r2SCAN ΔSCF on r2SCAN+rVV10 geometries run on hydroxylated monoclinic HfO2(-111), with 2.3 terminal OH and 2.3 bridging OH per nm², surface Hf atom (bonded to 6 O, and to F of the adsorbate; 1.8 Å below the adsorbate-free surface's top heavy atom) beside intact adsorbed CH3F, coverage 0.76 per nm² (remark: its lab check passed, but had no case like this; less sure for a transition metal in a compound) finished: core-level Hf 4f7/2 binding-energy shift (relative to the substrate's own line) = 0.26 eV, initial-state part of the Hf 4f7/2 shift (relative to the substrate's own line) = 0.17 eV, final-state (screening) part of the Hf 4f7/2 shift (relative to the substrate's own line) = 0.09 eV